the reaction SiCl4* → SiCl3* + Cl* on Ni-terminated δ-Ni2Si(100) (axes b < a < c) precovered with 5.7 CO per nm², 1.05 nm² cell by optB88-vdW//rev-vdW-DF2 (remark: the same calculation in rev-vdW-DF2 missed its lab check on clean surfaces' barriers; the layer rearranges into a higher form than its reference, and a lower one may exist) → activation energy (E<sub>a</sub>) relative to the adsorbed reactant state 0.68 eV
Hf(NH<sub>2</sub>)Cl*-to-Hf(HCl)(NH)* step over the Hf/N-terminated HfN(100) facet by RPBE//rev-vdW-DF2 → activation energy (E<sub>a</sub>) relative to the adsorbed reactant state 3.44 eV
reaction Ru(tmm)(CO)3* → Ru(tmm)(CO)2* + CO* on Ru(0001) precovered with 7.5 CO per nm², 1.59 nm² cell, tmm: trimethylenemethane by optB88-vdW//rev-vdW-DF2 (remark: the same calculation in rev-vdW-DF2 missed its lab check on clean surfaces' barriers; an earlier saddle may be higher) → activation energy (E<sub>a</sub>) relative to the adsorbed reactant state 0.10 eV, TS energy vs. gas-phase reactant -2.23 eV
elementary step C<sub>2</sub>H<sub>6</sub>* → 2CH<sub>3</sub>* on the W(110) surface by rev-vdW-DF2 (remark: this method missed its lab check; only an estimate, as no saddle converged) → activation energy (E<sub>a</sub>) relative to the adsorbed reactant state 1.41 eV, TS energy vs. gas-phase reactant 1.17 eV
the reaction RhH(CO)4* → Rh(CO)4* + H* on Rh(111) precovered with 6.0 NH per nm², 1.01 nm² cell by rev-vdW-DF2 (remark: this method missed its lab check on clean surfaces' barriers; a bond is so stretched that an adsorbate may be little more than its pieces; the layer rearranges into a higher form than its reference, and a lower one may exist; an adsorbed state may be short-lived; it may split as it lands; the top lies below the separated reactants or products) → activation energy (E<sub>a</sub>) relative to the adsorbed reactant state -0.07 eV
SiI<sub>3</sub>OCH(CH<sub>3</sub>)<sub>2</sub>* fragmentation step giving CH<sub>3</sub>CH(CH<sub>3</sub>)O* + SiI<sub>3</sub>* on a Ti<sub>5</sub>Si<sub>3</sub>(0001) slab with an Si/Ti mixed termination by optB88-vdW//rev-vdW-DF2 (remark: the same calculation in rev-vdW-DF2 missed its lab check; the program warned about an electronic state; an adsorbate has partly split; it probably has a faster way to split; further bonds break past the saddle) → activation energy (E<sub>a</sub>) relative to the adsorbed reactant state 0.53 eV
surface decomposition of SiI<sub>2</sub>OH* to SiIOH* + I* on the Si termination of Mo<sub>5</sub>Si<sub>3</sub>(110) by RPBE//rev-vdW-DF2 → activation energy (E<sub>a</sub>) relative to the adsorbed reactant state 0.34 eV
loss of one H atom from adsorbed CH<sub>3</sub>CH<sub>2</sub>OH to the Mo(110) surface, leaving CH<sub>2</sub>CH<sub>2</sub>OH* and H*, at an oxygen precoverage of 10.7 atoms per nm², 1.12 nm² cell by rev-vdW-DF2 (remark: this method missed its lab check on clean surfaces' barriers; the layer has a lower arrangement that the search missed; the layer rearranges into a higher form than its reference, and a lower one may exist) → activation energy (E<sub>a</sub>) relative to the adsorbed reactant state 1.00 eV, transition-state energy relative to that on the clean surface, both referenced to the gas phase 0.13 eV
surface decomposition of NiI<sub>2</sub>* to NiI* + I* on the Al termination of Ni<sub>2</sub>Al<sub>3</sub>(10-11) by rev-vdW-DF2 (remark: this method missed its lab check) → activation energy (E<sub>a</sub>) relative to the adsorbed reactant state 0.08 eV
surface decomposition of HCHO* to HCO* + H* on the Al termination of NiAl(100) by RPBE//rev-vdW-DF2 → activation energy (E<sub>a</sub>) relative to the adsorbed reactant state 0.76 eV, TS energy vs. gas-phase reactant -1.29 eV
the reaction CH3N(CH3)CHCH* → CH3N(CH2)CHCH* + H* on Co/Si-terminated CoSi2(110) by r2SCAN+rVV10//rev-vdW-DF2 (remark: the same calculation in rev-vdW-DF2 missed its lab check) → activation energy (E<sub>a</sub>) relative to the adsorbed reactant state 0.94 eV
surface reaction SiH<sub>3</sub>F(a) → SiH<sub>2</sub>F(a) + H(a) on the Si termination of HfSi(210) (unit cell axes b < c < a) by optB88-vdW//rev-vdW-DF2 (remark: the same calculation in rev-vdW-DF2 missed its lab check) → activation energy (E<sub>a</sub>) relative to the adsorbed reactant state 0.29 eV, TS energy vs. gas-phase reactant -1.05 eV
H transfer from adsorbed CHOH to the Mo/Si-terminated tetragonal MoSi<sub>2</sub>(110) surface to give HCO* and H* by r2SCAN+rVV10//rev-vdW-DF2 (remark: the same calculation in rev-vdW-DF2 missed its lab check) → activation energy (E<sub>a</sub>) relative to the adsorbed reactant state 0.48 eV
H loss from SiH<sub>2</sub>Cl<sub>2</sub>* to give SiHCl<sub>2</sub>* and H* on the Si-terminated (110) facet of Mo<sub>3</sub>Si already carrying 7.4 Br adatoms per nm², 1.35 nm² cell by r2SCAN+rVV10//rev-vdW-DF2 (remark: the same calculation in rev-vdW-DF2 missed its lab check on clean surfaces' barriers; the saddle has no imaginary mode on a rigid slab; the layer rearranges into a higher form than its reference, and a lower one may exist) → activation energy (E<sub>a</sub>) relative to the adsorbed reactant state 1.12 eV, TS energy vs. gas-phase reactant 0.78 eV
the reaction RuF2* → RuF* + F* on Al/Ru-terminated RuAl(110) by r2SCAN+rVV10//rev-vdW-DF2 (remark: the same calculation in rev-vdW-DF2 missed its lab check; the slab's lower magnetic state isn't used) → activation energy (E<sub>a</sub>) relative to the adsorbed reactant state 0.67 eV
Al(CH<sub>3</sub>)<sub>2</sub>* splitting into Al(CH<sub>3</sub>)* and CH<sub>3</sub>* on the (110) facet of D0₂₃-ZrAl<sub>3</sub>, Al-terminated by r2SCAN+rVV10//rev-vdW-DF2 (remark: the same calculation in rev-vdW-DF2 missed its lab check) → activation energy (E<sub>a</sub>) relative to the adsorbed reactant state 0.04 eV
SiHCH<sub>3</sub>* dissociation to CH<sub>3</sub>* and SiH* on the mixed Ni/Si termination of NiSi(010) (b < a < c setting) by optB88-vdW//rev-vdW-DF2 (remark: the same calculation in rev-vdW-DF2 missed its lab check) → activation energy (E<sub>a</sub>) relative to the adsorbed reactant state 0.90 eV
elementary step Si<sub>3</sub>H<sub>8</sub>* → SiH<sub>3</sub>SiHSiH<sub>3</sub>* + H* on RuSi(110) (CsCl structure, Ru/Si termination) precovered with 7.2 Cl nm⁻², 0.97 nm² cell by RPBE//rev-vdW-DF2 (remark: the surface itself rearranges; the layer rearranges into a higher form than its reference, and a lower one may exist; it may split as it lands; the barrier may be too high, as the path starts above the reactants' lowest state) → activation energy (E<sub>a</sub>) relative to the adsorbed reactant state 1.19 eV
Al(C<sub>2</sub>H<sub>5</sub>)Cl* → AlCl* + C<sub>2</sub>H<sub>5</sub>* on the Al/Cu-terminated η2-CuAl(001) surface, indexed with b < c < a by optB88-vdW//rev-vdW-DF2 (remark: the same calculation in rev-vdW-DF2 missed its lab check) → activation energy (E<sub>a</sub>) relative to the adsorbed reactant state 0.59 eV
HCOOH(a) → CHOH(a) + O(a) on Ir(211) precovered with 1.6 hexafluoroacetylacetonato ligands/nm², 1.82 nm² cell, hfac: hexafluoroacetylacetonate by rev-vdW-DF2 (remark: this method missed its lab check on clean surfaces' barriers) → activation energy (E<sub>a</sub>) relative to the adsorbed reactant state 0.98 eV, E<sub>a</sub>,rev (from separately adsorbed products) 1.09 eV
reaction C2H5* → C2H4* + H* on Al-terminated Al3Ta(110) precovered with 4.3 C2H5 per nm², 1.4 nm² cell by optB88-vdW//rev-vdW-DF2 (remark: the same calculation in rev-vdW-DF2 missed its lab check on clean surfaces' barriers) → activation energy (E<sub>a</sub>) relative to the adsorbed reactant state 1.20 eV, E<sub>a</sub>,rev (from separately adsorbed products) 0.82 eV
Si<sub>2</sub>Cl<sub>6</sub>* scission to SiCl<sub>2</sub>SiCl<sub>3</sub>* + Cl* on Si-terminated PtSi (011) (axis convention b < a < c) precovered by 15.8 Si nm⁻², 1.58 nm² cell by RPBE//rev-vdW-DF2 (remark: the search may have missed a lower arrangement of the layer; DFT didn't follow the whole path; the reactant is unbound in this method, so this means little) → activation energy (E<sub>a</sub>) relative to the adsorbed reactant state 0.81 eV
reaction Ta(NH2)(Cp)* → TaCp(NH)* + H* on N-terminated ε-TaN(10-11) by optB88-vdW//rev-vdW-DF2 (remark: the same calculation in rev-vdW-DF2 missed its lab check; the barrier may be too low, as DFT didn't follow the whole path) → activation energy (E<sub>a</sub>) relative to the adsorbed reactant state 0.47 eV
reaction Cu(P(CH3)3)(Cp)* → Cu(Cp)* + P(CH3)3* on Al-terminated θ-CuAl2(001) precovered with 16.4 H per nm², 1.83 nm² cell by rev-vdW-DF2 (remark: this method missed its lab check on clean surfaces' barriers; the surface itself rearranges; the layer rearranges into a higher form than its reference, and a lower one may exist; may include a further rebuilding of the surface) → activation energy (E<sub>a</sub>) relative to the adsorbed reactant state 0.43 eV, TS energy vs. gas-phase reactant -0.48 eV, transition-state energy relative to that on the clean surface, both referenced to the gas phase 0.93 eV